Calculated properties

Crystal, Case, Method, Remark, Isotropic part of the ¹H hyperfine tensor [MHz], Smallest-magnitude eigenvalue of the ¹H hyperfine matrix [MHz], ¹H A-tensor principal value (middle by absolute value) [MHz], Largest-magnitude eigenvalue of the ¹H hyperfine matrix [MHz]
amorphous InGaZnO4 of low density (5.53 g/cm³), "H atom (neighbours Zn at 1.61 Å (which has 3 O), In at 2.13 Å (4 O); nearest O at 2.50 and 2.81 Å) at an O vacancy with one H 2.6 Å away (charge 0; as H on metal; the missing O was bonded to 1 Ga and 3 Zn; the metals nearest to the vacant site are Ga at 2.0 Å, Zn at 2.3 Å, Zn at 2.6 Å, Zn at 2.8 Å and Zn at 3.3 Å)", DFT-r2SCAN, not checked against measurements; a learned potential made the glass; the structure isn't a minimum in HSE06; it may ionize in a larger cell; this form is never the stable one in HSE06, 24.3, 23.0, 23.1, 26.9